DFT results

1. P_Si–H complex near the interface between SiO2 and the polar faces of 4H-SiC, 3.2 Å from the SiO2/4H-SiC(0001) Si-face interface (interface 1), on the 4H-SiC side: TASK (remark: one site in one model; shallow levels aren't counted; the passivant doesn't stay bonded at the defect) equilibrium charge state for EF = E_VBM of 4H-SiC 2 e, stable charge state at the CBM of 4H-SiC 0.00 e